We ran r2SCAN on rhombohedral LaNdAl2O6 (R32) and found that its shear modulus μ is 109 GPa and its modulus of elasticity is 277 GPa.
When Be5Al3B4 (P-43m) is calculated with r2SCAN, the shear modulus μ is 143 GPa and the modulus of elasticity is 324 GPa.
We ran r2SCAN+U on monoclinic AlCrV2O8 (C2/m) and found that its shear modulus μ is 67 GPa and its modulus of elasticity is 178 GPa.
We ran r2SCAN+rVV10 on monoclinic MgTeBr (P2/m) and found that its shear modulus μ is 20 GPa and its modulus of elasticity is 52 GPa.
We ran r2SCAN on rhombohedral ScGaRh2O6 (R3) and found that its shear modulus μ is 75 GPa and its modulus of elasticity is 201 GPa.
When tetragonal ZnGaAlGeN4 (I-4) is calculated with r2SCAN, the shear modulus μ is 112 GPa and the modulus of elasticity is 283 GPa.
We ran r2SCAN on GdMnNi3Cu (R3m) and found that its shear modulus μ is 55 GPa and its modulus of elasticity is 145 GPa.
We ran r2SCAN on orthorhombic Sc3InO2 (Pmmn) and found that its shear modulus μ is 31 GPa and its modulus of elasticity is 82 GPa.